LDA (VWN) predicts that U4ReOsAl6 in P-3m1 (remark: doubtful: it includes the strain energy of another functional's geometry) has an enthalpy of mixing ΔH_mix from the P63/mmc end members U2OsAl3 and U2ReAl3 of 1.159 meV per atom.